At the r²SCAN level, O8 P2 Sr1 Ta1 (space group C2/m) (-1% isotropic strain within the (001) plane) shows a density of electronic states g(E) within roughly 0.4 eV on either side of the Fermi level of 0.299 states/eV per atom, a total energy per atom referenced to zero strain of 0.839 meV atom⁻¹ and a mean in-plane stress σ$_{∥}$ (positive = tensile) of -1.003 GPa. At the GGA-PBEsol level, N3 W2 Zr1 (space group R32) (lattice fixed to that of TiW$_{2}$N$_{3}$) shows a density of electronic states g(E) within roughly 0.4 eV on either side of the Fermi level of 0.310 states/eV per atom.